{"compound": "Bi₃Fe₂AlO₉ (bismuth iron aluminum oxide)", "space_group": "Cmmm", "method": "PET-OMat-S (machine-learned potential)", "volume [Å³ per atom]": 12}
{"compound": "RuO₄ (ruthenium oxide)", "space_group": "C2/c", "method": "LDA", "volume [Å³ per atom]": 13}